Calculated properties

r2SCAN+rVV10 gives AsTe3 (R-3m) an energy of formation of 0.10 eV/atom. r²SCAN predicts that monoclinic Y4Bi3O6F9 (Pc) has an energy of formation of -3.32 eV/atom. r²SCAN predicts that monoclinic CoCuAl3 (C2/m) has an energy of formation of -0.36 eV/atom. r²SCAN gives cubic SiO2 (Ia-3d) an energy of formation of -3.01 eV/atom. In the lab, SiO2 (low-temperature quartz, P3121) shows a formation enthalpy of -911.5 kJ/mol, or -3.149 eV/atom (298 K). r²SCAN gives rhombohedral Ti4SiC3 (R-3m) an energy of formation of -0.94 eV/atom. HSE predicts that triclinic Cu4Ga4Si7P12Se4 (P1) has an energy of formation of -0.39 eV/atom. r²SCAN gives trigonal YTa2C3 (P-3m1) an energy of formation of -0.66 eV/atom. HSE gives TiTaReOs (F-43m) an energy of formation of -0.73 eV/atom. r²SCAN predicts that orthorhombic Ca8MgNiPtCd (Imm2) has an energy of formation of -0.29 eV/atom. GGA-PBEsol predicts that α-TiO has an energy of formation of -2.65 eV/atom. As measured, it has a formation enthalpy of -542.7 kJ/mol (monoclinic, 298 K). r2SCANh gives orthorhombic CdTiO3 (Pnma) an energy of formation of -2.54 eV/atom. In the lab, CdTiO3 (hexagonal, R-3) shows a formation enthalpy of -1186.6 kJ/mol, or -2.4597 eV/atom (298 K). r²SCAN gives monoclinic PtSi2P2 (C2/c) an energy of formation of -0.38 eV/atom. r²SCAN gives PaBO4 (I41/amd) an energy of formation of -3.29 eV/atom. r²SCAN gives rhombohedral Sn3GeTe4 (R3m) an energy of formation of -0.20 eV/atom. r²SCAN gives L12 ScGa3 (Pm-3m) an energy of formation of -0.51 eV/atom. HSE gives orthorhombic PbAl2S4 (Cccm) an energy of formation of -1.07 eV/atom. r2SCAN+rVV10 gives Cs5SnAs3 (Pnma) an energy of formation of -0.60 eV/atom. r²SCAN predicts that monoclinic Se5S (P2/c) has an energy of formation of 0.03 eV/atom. r²SCAN gives trigonal ScAl5N5 (P3m1) an energy of formation of -1.54 eV/atom. r²SCAN predicts that rhombohedral Ti2V5C4N3 (R-3m) has an energy of formation of -1.00 eV/atom. r2SCAN+U predicts that γ′-V2O5 has an energy of formation of -2.28 eV/atom. In the lab, V2O5 (Pmmn) shows a formation enthalpy of -373 kcal/mol, or -2.31 eV/atom (298 K). r2SCAN+U predicts that monoclinic MnV5O12 (P2/c) has an energy of formation of -2.38 eV/atom. r²SCAN gives orthorhombic Ca2Cu9Au (Pmmm) an energy of formation of -0.18 eV/atom. r²SCAN gives dreyerite (BiVO4) an energy of formation of -2.12 eV/atom. GGA-PBEsol predicts that hexagonal TiTa3N4 (P-6m2) has an energy of formation of -1.39 eV/atom. r²SCAN predicts that CoNi3Be5 (P-31m) has an energy of formation of -0.38 eV/atom. HSE06+D3 predicts that CO2-I has an energy of formation of -1.34 eV/atom. r²SCAN gives triclinic MnCoP8 (P-1) an energy of formation of -0.29 eV/atom. r2SCAN+rVV10 predicts that rhombohedral Zn2InPSe2 (R3m) has an energy of formation of -0.65 eV/atom. r2SCAN+U predicts that trigonal Fe5F18 (P-31m) has an energy of formation of -2.26 eV/atom. r²SCAN gives tetragonal CdMn4S5 (I4/m) an energy of formation of -0.99 eV/atom. r²SCAN predicts that La4Ir2Sn3Ge2 (C2/m) has an energy of formation of -0.85 eV/atom.